- Al₂Co (P3̄m1, #164), neutral aluminum on the cobalt site, in the aluminum-rich limit, using a cell of 27 atoms: rSCAN (remark: doubtful: it includes the strain energy of another functional's geometry) energy of formation 0.0 eV
- NbAs₂ (C2/m, #12), neutral native niobium interstitial, in the arsenic-rich limit, using a cell of 36 atoms: PET-OMat-S (machine-learned potential) energy of formation 2.9 eV
- W2MoReS8 (Pmm2), neutral Mo interstitial, 24-atom cell, from the pure elements: optB88-vdW (remark: doubtful: it includes the strain energy of another functional's geometry) energy of formation 2.2 eV
- Hf₂CN (P3̄m1, #164), neutral carbon on the nitrogen site, 36-atom cell, chemical potentials of the pure elements: r2SCAN energy of formation 2.1 eV
- MgSb₂O₆ (P4₂/mnm, #136), neutral antimony on the magnesium site, 36-atom cell, chemical potentials of the pure elements: LAK (remark: doubtful: it includes the strain energy of another functional's geometry) energy of formation 8.4 eV
- zinc-blende Si₀.₅Ge₀.₅, neutral silicon on the germanium site, in the silicon-rich limit, using a cell of 32 atoms: LDA (remark: doubtful: it includes the strain energy of another functional's geometry) energy of formation 0.1 eV
- ordered W₀.₂₅Mo₀.₇₅Se₂ (P6̄m2, #187), neutral missing molybdenum atom (site 1 of 2), 36-atom cell, chemical potentials of the pure elements: LDA (remark: doubtful: it includes the strain energy of another functional's geometry) energy of formation 5.4 eV
- ordered GaP₀.₅As₀.₅ (R3m, #160), neutral native phosphorus interstitial, 32-atom cell, chemical potentials of the pure elements: rSCAN (remark: doubtful: it includes the strain energy of another functional's geometry) energy of formation 4.3 eV
- alpha-Ta₂C (P3̄m1, #164), neutral native carbon interstitial, in-plane strain: -1.5% biaxial, plane: (0001), cell size: 27 atoms, μ_C at the C-rich limit: r2SCAN (remark: doubtful: it includes the strain energy of another functional's geometry) energy of formation -0.2 eV
- AlNiReLu (F4̄3m, #216), neutral nickel on the lutetium site, 32-atom cell, chemical potentials of the pure elements: PBEsol energy of formation -0.4 eV
- NbTi₃B₄ (Pm, #6), neutral missing boron atom (site 1 of 4), -2.4% biaxial strain in the (010) plane of the ordered structure, 32-atom supercell, referenced to the pure elements: AM05 (remark: doubtful: it includes the strain energy of another functional's geometry) energy of formation 3.4 eV
- ordered In₁.₅Ga₀.₅O₃ (R3, #146), neutral missing indium atom (site 1 of 3), 40-atom cell, chemical potentials of the pure elements: SevenNet-l3i5 (machine-learned potential) energy of formation 7.5 eV
- wurtzite MgO (P6₃mc, #186), neutral native oxygen interstitial, in the oxygen-rich limit, using a cell of 36 atoms: r2SCAN energy of formation 1.5 eV
- Mo6AlPt (Pm-3), neutral C interstitial, 32-atom cell, from the pure elements: PET-OMat-S (machine-learned potential) energy of formation 2.2 eV
- ordered Sn₀.₇₅Ge₀.₂₅O₂ (Immm, #71), neutral missing tin atom (site 2 of 2), 24-atom cell, chemical potentials of the pure elements: SevenNet-l3i5 (machine-learned potential) energy of formation 11.2 eV
- CdNiLu₄ (F4̄3m, #216), neutral missing lutetium atom (next to 3 Ni), 24-atom cell, chemical potentials of the pure elements: PBE (remark: doubtful: it includes the strain energy of another functional's geometry) energy of formation 2.2 eV
- SnCu₄P₁₀ (R3m, #160), neutral missing phosphorus atom (site 4 of 4), 30-atom cell, chemical potentials of the pure elements: r2SCAN energy of formation 2.2 eV
- Mo₃S₄Se₂, neutral sulfur on the selenium site (site 2 of 2) in a sheet, 27-atom cell, chemical potentials of the pure elements: PBEsol energy of formation -0.4 eV
- beta-Sn₃N₄, neutral missing tin atom, in the nitrogen-rich limit, using a cell of 28 atoms: PBE energy of formation 8.5 eV
- ordered Sb₂Se₀.₅Te₂.₅ (P1̄, #2), neutral missing tellurium atom (site 3 of 3), 30-atom cell, chemical potentials of the pure elements: r2SCAN+D3(BJ) (remark: doubtful: it includes the strain energy of another functional's geometry) energy of formation 1.7 eV
- MgZnCl4 (P2/m), neutral Mg-on-Zn antisite, 24-atom cell, from the pure elements: PBE+D4 (remark: doubtful: it includes the strain energy of another functional's geometry) energy of formation -2.0 eV
- B2 AlNi (Pm3̄m, #221), neutral missing nickel atom, in the nickel-rich limit, using a cell of 32 atoms: MACE-MPA-0 (machine-learned potential) energy of formation 1.1 eV
- B2 AlRu (Pm3̄m, #221), neutral missing aluminum atom, in the aluminum-rich limit, using a cell of 32 atoms: PET-OMAD-S (machine-learned potential) energy of formation 4.5 eV
- AgO (P42/mmc), neutral O vacancy, 32-atom cell, O-rich: PBEsol energy of formation 0.8 eV
- HfSiC2 (P63mc), neutral Si-on-C antisite (next to 1 Hf and 3 Si), 32-atom cell, from the pure elements: LAK (remark: doubtful: it includes the strain energy of another functional's geometry) energy of formation 1.4 eV
- TaK₃O₈ (I4̄2m, #121), neutral missing oxygen atom (5-fold site), 24-atom cell, chemical potentials of the pure elements: r2SCAN energy of formation -0.1 eV
- β-Si₃N₄, neutral oxygen in an interstitial position, in the silicon-rich limit, using a cell of 28 atoms: PBEsol energy of formation 2.0 eV
- ordered Sn₀.₁₂₅Si₀.₈₇₅ (P4̄m2, #115), neutral tin on the silicon site (site 2 of 4), in the silicon-rich limit, using a cell of 32 atoms: PBEsol (remark: doubtful: it includes the strain energy of another functional's geometry) energy of formation -0.2 eV
- breithauptite (NiSb), neutral missing antimony atom, in the antimony-rich limit, using a cell of 48 atoms: LDA (remark: doubtful: it includes the strain energy of another functional's geometry) energy of formation 2.8 eV
- Ba2ZrTiO6 (Cm), neutral O vacancy (next to 2 Zr), 30-atom cell, from the pure elements: MACE-MPA-0 (machine-learned potential) energy of formation 6.0 eV
- AlGa₂As₃ (I4̄m2, #119), neutral copper in an interstitial position, +1% biaxial (001) strain, 30-atom supercell, elemental reference states: MS2 (remark: doubtful: it includes the strain energy of another functional's geometry) energy of formation 1.9 eV
- 6R-TaS₂, neutral missing tantalum atom (site 1 of 2), in the sulfur-rich limit, using a cell of 24 atoms: r2SCAN+rVV10 energy of formation 1.1 eV